Q: What does r2SCAN+rVV10 give for Ba₂TeSe₂ [I4/mmm]?
A: The density is 5.46 g/cm³, the energy above competing phases is 30 meV/atom and the cohesive energy is 4.36 eV/atom.

Q: What does r2SCAN+rVV10 give for Na6OTe2 [P-3m1]?
A: The density is 3.31 g/cm³, the energy above competing phases is 13 meV/atom and the cohesive energy is 2.81 eV/atom.

Q: What does DFT-r2SCAN give for Magnéli phase V5O9 [P-1]?
A: The density is 4.74 g/cm³, the energy above competing phases is -1 meV/atom and the cohesive energy is 6.16 eV/atom.

Task: estimate the DFT-r2SCAN result for half-Heusler LiAlGe.
Answer: density 3.33 g/cm³ and energy above competing phases -158 meV/atom

Task: estimate the DFT-r2SCAN result for NdSmMn₄Ge₄ [P4/mmm].
Answer: density 7.11 g/cm³, energy above competing phases -1 meV/atom and states at Fermi level 0.46 per eV per atom

When AgInTe2 (I-42d) is measured, the density is 6.12 g/cm³ (chalcopyrite, X-ray) and the cohesive energy is 2.68 eV per atom (mass spectrometry).
Q: What does DFT-r2SCAN give for chalcopyrite AgInTe₂?
A: The density is 5.82 g/cm³ and the cohesive energy is 2.83 eV/atom.

Task: estimate the DFT-r2SCAN result for Sc₆SiS₅ [C2/m].
Answer: density 3.48 g/cm³, energy above competing phases 3 meV/atom, cohesive energy 5.55 eV/atom and states at Fermi level 0.42 per eV per atom

Q: What does DFT-r2SCAN give for Mn2ZnC [P63/mmc]?
A: The density is 6.80 g/cm³, the energy above competing phases is 20 meV/atom, the cohesive energy is 3.97 eV/atom and the states at Fermi level is 0.35 per eV per atom.